Simulation summary

crystal  symmetry  case  method  remark  result
GaAl2BSb4  P3m1  -  DFT-r2SCAN  -  atomic volume 26.5 A^3/atom
Ca4YScSe6  C2/m  -  DFT (LDA)  doubtful: it includes the strain energy of another functional's geometry  formation energy from the elements -1.97 eV atom⁻¹
Na2CaGeCl6  R3  -1.5% biaxial strain in the (0001) plane  DFT-r2SCAN  without LO-TO splitting  highest phonon wavenumber at q = 0 (without LO–TO splitting) 244 cm^-1
PdAuSn4  P4/mmm  -  DFT-HSE06  -  atomic volume 24.0 A^3/atom
ZrTiPtS6  P3m1  -  HSE06+D3(BJ)  -  B0 53 GPa
NbVW  P-3m1  -  BEEF-vdW  -  density of electronic states g(E) within roughly 0.2 eV on either side of the Fermi level 1.171 states/eV per atom
ordered Ta0.25Nb0.75As  C2  -  PET-OMAD-S (machine-learned potential)  -  modulus of rigidity (Hill average) 78.93 GPa; modulus of elasticity (Hill average) 203.5 GPa; highest phonon frequency at q = 0 for the cell used in the calculation 283.7 cm^-1; ΔE_mix vs. I41md NbAs and I41md TaAs -1.960 meV per atom; ν_VRH 0.289; polycrystalline P-wave velocity 5.383 km s⁻¹
CaLaS2  P4/mmm  -  DFT-r2SCAN  -  atomic volume 24.5 A^3/atom
Na3SbS4 (sodium thioantimonate)  P-43m  -  LDA+SOC  doubtful: it includes the strain energy of another functional's geometry  formation energy from the elements -0.75 eV atom⁻¹
HfNb4  C2/m  -  SG4  -  density of electronic states g(E) within roughly 0.2 eV on either side of the Fermi level 1.470 states/eV per atom
Al4As3Sb  Amm2  -  DFT (LDA)  -  average electron effective mass 0.12 m_0
Ba2HfS4  I4/mmm  (001) in-plane biaxial strain of -2.25%, no out-of-plane cell relaxation  HISS+SOC  -  computed minimum vertical band gap 2.017 eV
Ti5VAl2C4  P3m1  -  DFT-PBEsol  -  density of electronic states g(E) within roughly 0.4 eV on either side of the Fermi level 0.360 states/eV per atom; modulus of rigidity (Hill average) 137.5 GPa; modulus of elasticity (Hill average) 326.5 GPa; stiffness matrix element C11 371.7 GPa; stiffness matrix element C12 86.96 GPa; stiffness matrix element C13 83.28 GPa
CsBrF2  P63/mmc  -  r2SCAN+D3(BJ)  -  average electron effective mass 1.27 m_0
PtSbTe  Pmn21  -  MACE-MPA-0 (machine-learned potential)  -  wavenumber of the lowest-lying optical phonon at the Brillouin zone centre (negative if imaginary) 52.90 cm^-1
ordered Ta0.5Nb1.5Ru3  Amm2  -  DFT-PBEsol  -  formation energy from the elements -0.13 eV atom⁻¹
AuInAg2  P4/mmm  -  PET-OMat-S (machine-learned potential)  -  B0 70 GPa
ordered Rb0.75Li0.25I2  Cm  -  DFT-r2SCAN  -  atomic volume 49.7 A^3/atom
WNi3  P63/mmc  on the lattice of WIr3  DFT-r2SCAN  -  basal-plane resistivity due to electron-phonon scattering at 300 K 61.58 μΩ cm; c-axis electron-phonon resistivity at 300 K 137.9 μΩ cm; total EPC strength λ 0.570; mean free path of electrons at 300 K 2.577 nm
SnPbSi  P-3m1  at the lattice parameters of SnGeSi  HSEsol+SOC  -  computed E_gap 0.00 eV
HfZrAg2Cu2Al2  P-4m2  -  HSE12s  -  computed E_gap 0.00 eV
Ca2HgF6  Immm  -  PET-MAD-S 1.6 (machine-learned potential)  -  modulus of rigidity (Hill average) 35.07 GPa; modulus of elasticity (Hill average) 93.09 GPa; ν_VRH 0.327; polycrystalline P-wave velocity 5.082 km s⁻¹; polycrystalline transverse sound velocity 2.575 km s⁻¹; θD^el 358.5 K
HfZrSnSe6  P312  -  rVV10  -  atomic volume 26.5 A^3/atom
ZrAl2Si  Cmcm  -  AM05  -  computed E_gap 0.00 eV